Simulation summary

HSE06 ΔSCF on r2SCAN+rVV10 geometries run on amorphous SiO2 with 4.1 Si-CH3 per nm², surface C atom (bonded to 3 H, and to O of the adsorbate; 2.7 Å above the adsorbate-free surface's top heavy atom) beside reacted RuO4 (turned into CH3O4Ru (with CH3 from the slab, on Si)), coverage 0.69 per nm² (remark: its lab check passed, but had no case like this; one small patch, and a learned potential made the glass; other products may be lower) finished: C 1s XPS peak position on a binding-energy scale zeroed at the adsorbate-free surface's vacuum level and calibrated with one measured line = 291.58 eV
r2SCAN ΔSCF on r2SCAN+rVV10 geometries run on bare Ru(0001), C atom (bonded to H and 2 C, and to 2 Ru of the surface; one of 2 alike) of intact adsorbed Pt(MeCp)Me3, coverage 0.99 per nm² (remark: its lab check passed, but had no case like this; partly dissociated, with a bond stretched by over 18%; at best metastable, as a reacted form is lower) finished: C 1s core-level binding energy relative to E_F (calibrated against one experimental peak) = 284.51 eV
PBEsol ΔSCF on r2SCAN+rVV10 geometries run on O-covered Mo(110) (0.50 ML, threefold sites, 2×1), C atom (bonded to 2 H, C and S) of intact adsorbed HexSH, coverage 0.89 per nm² (remark: its lab check passed, but had no case like this; at best metastable, as a reacted form is lower) finished: C 1s core-level binding energy relative to E_F (calibrated against one experimental peak) = 285.15 eV
r2SCAN ΔSCF on r2SCAN+rVV10 geometries run on 0.25 ML O(fcc)/Ir(111)-(2×2), C atom (bonded to 3 H and Si; C-Si 1.86 Å; one of 5 alike) of intact adsorbed SiMe3(NHSiMe3), coverage 0.98 per nm² (remark: its lab check passed, but had no case like this) finished: C 1s core-level binding energy relative to E_F (calibrated against one experimental peak) = 283.50 eV
RPBE ΔSCF on r2SCAN+rVV10 geometries run on bare Cu(111), C atom (bonded to O and Ru, and to Cu of the surface; one of 2 alike) of intact adsorbed tricarbonyl(1,3-cyclohexadiene)ruthenium, coverage 1.14 per nm² (remark: its lab check passed, but had no case like this; at best metastable, as a reacted form is lower) finished: C 1s core-level binding energy relative to E_F (calibrated against one experimental peak) = 285.86 eV
RPBE ΔSCF on r2SCAN+rVV10 geometries run on gaseous acetonitrile (MeCN), C atom (bonded to 3 H and C), isolated molecule finished: C 1s core ionization energy (vacuum-level reference, calibrated using one measured peak) = 292.69 eV, C 1s core-level shift with respect to C bound to 4 H atoms in gaseous CH4 = 1.85 eV
RPBE ΔSCF on r2SCAN+rVV10 geometries run on uncovered (111) face of rhodium, C atom (bonded to 2 H and 2 C; C-C 1.51 to 1.52 Å) of intact adsorbed BuSH, coverage 1.01 per nm² (remark: its lab check passed, but had no case like this; at best metastable, as a reacted form is lower) finished: C 1s core-level binding energy relative to E_F (calibrated against one experimental peak) = 284.72 eV
HSE06 ΔSCF on r2SCAN+rVV10 geometries run on bare MgO(100), C atom (bonded to 3 H and O) of intact adsorbed MeOH, coverage 0.71 per nm² finished: C 1s XPS peak position on a binding-energy scale zeroed at the adsorbate-free surface's vacuum level and calibrated with one measured line = 291.41 eV
PBEsol ΔSCF on r2SCAN+rVV10 geometries run on clean Si(100)-p(2×2) surface with asymmetric dimers, C atom (bonded to 3 H and Si; one of 3 alike) of intact adsorbed SiHMe3, coverage 0.85 per nm² (remark: its lab check passed, but had no case like this) finished: C 1s XPS peak position on a binding-energy scale zeroed at the adsorbate-free surface's vacuum level and calibrated with one measured line = 289.51 eV
HSE06 ΔSCF on r2SCAN+rVV10 geometries run on hydroxylated m-HfO2(-111) with terminal and bridging OH coverages of 2.3 and 2.3 nm⁻², C atom (bonded to 3 H and N; one of 4 alike) of intact adsorbed SiMe2(NMe2)2, coverage 0.76 per nm² (remark: its lab check passed, but had no case like this) finished: C 1s XPS peak position on a binding-energy scale zeroed at the adsorbate-free surface's vacuum level and calibrated with one measured line = 290.59 eV
HSE06 ΔSCF on r2SCAN+rVV10 geometries run on hydroxylated α-Al2O3(0001) (15.3 bridging OH/nm²), C atom (in C4H10Ga; bonded to 2 H, C and Ga; one of 2 alike) of the adsorbed product of the step O-H* + GaEt3 → O-GaEt2* + C2H6, coverage 0.73 per nm² (remark: its lab check passed, but had no case like this; the product may have lower forms) finished: C 1s XPS peak position on a binding-energy scale zeroed at the adsorbate-free surface's vacuum level and calibrated with one measured line = 287.67 eV
RPBE ΔSCF on r2SCAN+rVV10 geometries run on bare Pnma-NiSi(010) (shortest cell edge along b), C atom (bonded to H, 2 C and Co; one of 2 alike) of intact adsorbed CoCp(CO)2, coverage 0.89 per nm² (remark: its lab check passed, but had no case like this; the thin slab distorts; the surface is metastable, as it has a lower form; partly dissociated, with a bond stretched by over 18%; a bond of the surface opens) finished: C 1s core-level binding energy relative to E_F (calibrated against one experimental peak) = 284.06 eV
PBEsol ΔSCF on r2SCAN+rVV10 geometries run on bare CoSi2(111) slab whose topmost trilayer is Si–Co–Si, C atom (bonded to O and Co, and to Co of the surface) of intact adsorbed CoCp(CO)2, coverage 0.91 per nm² (remark: its lab check passed, but had no case like this; partly dissociated, with a bond stretched by over 18%) finished: C 1s core-level binding energy relative to E_F (calibrated against one experimental peak) = 285.88 eV
PBEsol ΔSCF on r2SCAN+rVV10 geometries run on bare RuAl(110), C atom (bonded to 3 C, and to Ru of the surface) of intact adsorbed Pt(MeCp)Me3, coverage 1.00 per nm² (remark: its lab check passed, but had no case like this; partly dissociated, with a bond stretched by over 18%; at best metastable, as a reacted form is lower) finished: C 1s core-level binding energy relative to E_F (calibrated against one experimental peak) = 284.36 eV
r2SCAN ΔSCF on r2SCAN+rVV10 geometries run on (NH2 + H)/AlN(10-10) (one Al-NH2 bond per top Al, one N-H bond per top N), C atom (in C3H9Si; bonded to 3 H and Si; one of 3 alike) of the adsorbed product of the step N-H* + SiMe3(NMe2) → N-SiMe3* + HNMe2, coverage 1.08 per nm² (remark: its lab check passed, but had no case like this; the product may have lower forms) finished: C 1s XPS peak position on a binding-energy scale zeroed at the adsorbate-free surface's vacuum level and calibrated with one measured line = 288.34 eV